GGA-PBEsol gives S segregated to the Σ75 (3 4̄ 0)/(2 1̄1 10) asymmetric grain boundary (52.2°) in fcc Ir (lowest arrangement found, 3.61 solute atoms per nm²) (remark: not checked against measurements; the solute changed the boundary's structure) a mean segregation energy per solute atom from the most favorable site in bulk Ir, negative if bound of -2.85 eV.